| compound | space group | case | method | remark | ΔE_sub [eV] |
|---|---|---|---|---|---|
| Mo3Nb2Ta | Cmmm | Mn_Mo (next to 4 Mo and 4 Nb), site fraction 1/12 | PBEsol | - | 0.47 |
| NaCl-type cadmium selenide | - | Y_Cd, site fraction 1/16 | BEEF-vdW | doubtful: it includes the strain energy of another functional's geometry | -3.80 |
| Al2GaN3 | C2/m | P_N (site 1 of 4), site fraction 1/18 | PBEsol | - | 4.96 |
| BiSnIn | F-43m | Hg_In, site fraction 1/8 | r2SCAN | - | 0.03 |
| Cu3AgSr2As4 | C222 | Au_Cu (4-fold site), site fraction 1/9 | HSE06 | - | 0.08 |
| Pd4ScAs2 | P42/mnm | P_As, site fraction 1/8 | r2SCAN-L | doubtful: it includes the strain energy of another functional's geometry | -0.69 |
| TiCo3 | C2/m | Hf substituting for Ti (site 1 of 2), 1 in 9 | r2SCAN | doubtful | 0.40 |
| YRu2Ga2B | P4/mmm | Ir substituting for Ru, 1 in 8 | BLYP | doubtful: it includes the strain energy of another functional's geometry | -0.30 |